First-principles data

* SnSi [F-43m]: r²SCAN density 4.48 g/cm³, cohesive energy 3.81 eV/atom
* ordered In$_{0.25}$Ga$_{0.75}$Te [I422, tetragonal]: PBEsol density 6.33 g/cm³, energy above competing phases 77 meV/atom, states at Fermi level 0.08 per eV per atom